Computed values

orthorhombic ordered W$_{0.6}$Mo$_{0.4}$ (space group Fmmm), under uniaxial strain of -1.5% in the [001] direction
functional: r2SCAN meta-GGA
electronic density of states near the Fermi level (within about 0.2 eV): 0.459 states/eV per atom
σ (uniaxial, tension positive): -5.684 GPa

orthorhombic Cd2 La1 Ni1 (space group Cmcm)
functional: r2SCAN meta-GGA
electronic density of states near the Fermi level (within about 0.2 eV): 0.458 states/eV per atom

monoclinic As1 Bi2 P1 Sc4 (space group P2/m), -3% (010) biaxial strain
functional: WC
electronic density of states near the Fermi level (within about 0.2 eV): 0.254 states/eV per atom

cubic Mg1 Mn1 Nb6 (space group Pm$\bar{3}$), under uniaxial strain of -1.6% in the [111] direction
functional: OFR2
remark: doubtful: the average over energy may be far from the value at the Fermi level itself, and can even change the other way
electronic density of states near the Fermi level (within about 0.2 eV): 0.739 states/eV per atom

cubic Fe (space group Fm$\bar{3}$m), under uniaxial strain of +1.5% in the [111] direction, other dimensions fixed
functional: PBEsol+SOC
electronic density of states near the Fermi level (within about 0.2 eV): 1.670 states/eV per atom
highest atom-resolved orbital moment m$_{L}$ in absolute value: 0.011 μB

orthorhombic Al3 Mg1 Rh4 (space group Cmmm)
functional: HSE06 hybrid DFT
electronic density of states near the Fermi level (within about 0.2 eV): 0.129 states/eV per atom

L12 Ni3Fe (space group Pm-3m)
functional: DFT (PBEsol)
electronic density of states near the Fermi level (within about 0.2 eV): 0.742 states/eV per atom
mean carrier speed at the Fermi energy: 2.972 10⁵ m/s
spin polarisation of the electronic states near the Fermi level: -57.50 %
Voigt–Reuss–Hill shear modulus: 109.2 GPa
E$_{Hill}$: 281.9 GPa
elastic constant C$_{11}$: 317.3 GPa
lab value: C11 246 GPa (298 K)

cubic Al1 Se1 (space group Fm$\bar{3}$m), same cell size and shape as InSe
functional: DFT (PBEsol)
electronic density of states near the Fermi level (within about 0.2 eV): 0.550 states/eV per atom
mean carrier speed at the Fermi energy: 7.389 10⁵ m/s

Y3Co2Sn4 (space group P-6)
functional: AM05
electronic density of states near the Fermi level (within about 0.2 eV): 0.356 states/eV per atom

Zr5MnRh4 (space group P4/mmm)
functional: r2SCAN meta-GGA
remark: doubtful
electronic density of states near the Fermi level (within about 0.2 eV): 0.727 states/eV per atom

tetragonal Ag1 Bi4 Ni1 (space group P4/mmm), same cell size and shape as NiAgIn$_{4}$
functional: DFT (PBEsol)
electronic density of states near the Fermi level (within about 0.2 eV): 0.312 states/eV per atom

orthorhombic Ba4 Ga3 Si1 (space group Pmm2)
functional: MS-B86bl
electronic density of states near the Fermi level (within about 0.2 eV): 0.988 states/eV per atom

rhombohedral Ga1 Y4 Zn3 (space group R$\bar{3}$m)
functional: r2SCAN meta-GGA
electronic density of states near the Fermi level (within about 0.2 eV): 0.766 states/eV per atom

MnRuRhGe (space group F-43m), -1% biaxial strain in the (001) plane
functional: DFT (PBEsol)
electronic density of states near the Fermi level (within about 0.2 eV): 0.586 states/eV per atom
mean carrier speed at the Fermi energy: 2.295 10⁵ m/s
spin polarisation of the electronic states near the Fermi level: 95.18 %
maximum spin magnetic moment on a single atom: 3.313 μB
spin-orbit-induced magnetic anisotropy energy (positive for an easy axis): 0.014 meV per atom
K$_{MCA}$ (> 0 for an easy axis): 0.175 MJ/m³

monoclinic C1 Ge1 Si3 (space group C2/m)
functional: DFT (PBEsol)
electronic density of states near the Fermi level (within about 0.2 eV): 0.107 states/eV per atom

trigonal C2 Hf3 Sc1 Se2 (space group P3m1)
functional: DFT (PBEsol)
electronic density of states near the Fermi level (within about 0.2 eV): 0.303 states/eV per atom